Calculated properties

triclinic copper tungstate, substitutional Se impurity at the W site, substitution level 1/4
functional: DFT-r2SCAN
remark: not the ground state; doubtful: two programs disagree under PBEsol
net spin magnetic moment per cell: 4 μ_B
largest local magnetic moment (spin contribution): 0.706 μ_B